Computed values

Q: What does r2SCAN give for Be2CdTe5Zn2 [R3m]?
A: The mean electron mass is 0.15 m_e.

Task: estimate the r2SCAN+rVV10 result for MgWO4 [C2/c].
Answer: mean electron mass 2.11 m_e